Calculated properties

Calculations on the (001) facet of monoclinic Ca$_{4}$PdIn (C2/c, monoclinic) (5.6-Å-thick slab) with rev-vdW-DF2 yield a density of states within about 0.2 eV of the Fermi level of 0.721 states/eV per atom.

With r²SCAN, we obtain for Pd2InGa (P63/mmc) a density of states within about 0.2 eV of the Fermi level of 0.262 states/eV per atom.

Calculations on cubic RuPdGa$_{2}$ (Fm-3m, cubic) with r2SCAN+SOC yield a density of states within about 0.2 eV of the Fermi level of 0.396 states/eV per atom and a mean Fermi velocity of 5.099 10⁵ m/s.

Calculations on orthorhombic InGaBSb$_{3}$ (Imm2, orthorhombic) with r2SCAN+SOC yield a density of states within about 0.2 eV of the Fermi level of 0.050 states/eV per atom.

Calculations on the (100) facet of tetragonal Ba$_{2}$Ag$_{2}$CoO$_{2}$Se$_{2}$ (I4/mmm, tetragonal) (6.0-Å-thick slab) with GGA-PBEsol yield a density of states within about 0.2 eV of the Fermi level of 0.341 states/eV per atom, a spin polarisation near the Fermi level of -40.99 % and a largest spin moment on one atom of 2.202 μB.

Calculations on the (100) facet of tetragonal Pd$_{4}$Au$_{3}$Al (I4/mmm, tetragonal) (10.2-Å-thick slab) with r²SCAN yield a density of states within about 0.2 eV of the Fermi level of 0.290 states/eV per atom.

With v2-sregTM, we obtain for a (11-20) film of SrAgCu (approximately 11 Å thick) (remark: doubtful) a density of states within about 0.2 eV of the Fermi level of 0.420 states/eV per atom.

Calculations on the (111) facet of cubic Hf$_{2}$Ru$_{6}$C (Fm-3m, cubic) (4.6-Å-thick slab) with GGA-PBEsol yield a density of states within about 0.2 eV of the Fermi level of 1.651 states/eV per atom.

Calculations on the (001) facet of orthorhombic Y$_{2}$GeSb (Cmcm, orthorhombic) (8.2-Å-thick slab) with r2SCAN+SOC yield a density of states within about 0.2 eV of the Fermi level of 0.346 states/eV per atom.

With LDA, we obtain for rhombohedral Y$_{4}$Ag$_{2}$InGa (R-3m, rhombohedral) a density of states within about 0.2 eV of the Fermi level of 0.874 states/eV per atom.

Calculations on the (101) facet of tetragonal AuAl (I4/mcm, tetragonal) (10.5-Å-thick slab) with r2SCAN+SOC yield a density of states within about 0.2 eV of the Fermi level of 0.332 states/eV per atom.

With GGA-PBEsol, we obtain for the (010) facet of orthorhombic V$_{3}$Cu (Cmmm, orthorhombic) (5.8-Å-thick slab) a density of states within about 0.2 eV of the Fermi level of 1.168 states/eV per atom.

With r²SCAN, we obtain for the (0001) surface of In6Sn7 (R-3m) (10.1 Å film) a density of states within about 0.2 eV of the Fermi level of 0.491 states/eV per atom.

Calculations on the (11-20) facet of hexagonal Al$_{2}$PAs (P-6m2, hexagonal) (7.3-Å-thick slab) with PBEsol+D3(BJ) yield a density of states within about 0.2 eV of the Fermi level of 0.246 states/eV per atom.

Calculations on the (11-20) surface of Ni2CuAl2 (R3m) (9.3 Å film) with HSE03 yield a density of states within about 0.2 eV of the Fermi level of 0.382 states/eV per atom.

With LDA, we obtain for the (101) surface of Nb2Si (I4/mcm) (9.8 Å film) a density of states within about 0.2 eV of the Fermi level of 0.894 states/eV per atom.

Calculations on the (101) facet of tetragonal TaNb$_{4}$Mn$_{5}$ (P4/mmm, tetragonal) (5.9-Å-thick slab) with r2SCAN+SOC yield a density of states within about 0.2 eV of the Fermi level of 0.807 states/eV per atom.

With rVV10, we obtain for a sheet of trigonal Co$_{2}$NiTe$_{6}$ (P-31m, trigonal) (1 monolayer) (remark: doubtful: the k-mesh, or the interpolation on it, may be too coarse) a density of states within about 0.2 eV of the Fermi level of 0.472 states/eV per atom.

Calculations on the (110) facet of monoclinic Au$_{3}$Ag$_{2}$Sn$_{2}$ (C2/m, monoclinic) (7.6-Å-thick slab) with TASK (remark: doubtful: the cells may differ in a second way, such as a distortion that only some of them made, so their differences needn't come from the stated change) yield a density of states within about 0.2 eV of the Fermi level of 0.269 states/eV per atom.

With LDA, we obtain for Sc5Ru4Au (P4/mmm) a density of states within about 0.2 eV of the Fermi level of 0.590 states/eV per atom.

Calculations on the (311) facet of fluorite-type platinum dialuminide (Fm-3m, cubic) (3.6-Å-thick slab) with HSE yield a density of states within about 0.2 eV of the Fermi level of 0.590 states/eV per atom.

With MS0, we obtain for the (10-10) facet of trigonal YGa$_{3}$Al$_{2}$ (P-3m1, trigonal) (3.9-Å-thick slab) (remark: doubtful) a density of states within about 0.2 eV of the Fermi level of 0.349 states/eV per atom.

Calculations on the (110) facet of tetragonal HfZr$_{4}$C$_{4}$N (I4/mmm, tetragonal) (4.6-Å-thick slab) with HSEsol yield a density of states within about 0.2 eV of the Fermi level of 0.208 states/eV per atom.

With HISS, we obtain for the (110) facet of cubic zirconium (Fm-3m, cubic) (4.7-Å-thick slab) a density of states within about 0.2 eV of the Fermi level of 0.373 states/eV per atom.